Computed values

phenakite-type lithium molybdate
functional: PBE
E_form: -2.21 eV atom⁻¹
experimental value: formation enthalpy -363.36 kcal/mol (298 K)

monoclinic KPb2Cl5 (potassium lead chloride) (P21/c, monoclinic)
functional: revPBE+D3
remark: it relaxed far from the starting structure
E_form: -1.56 eV atom⁻¹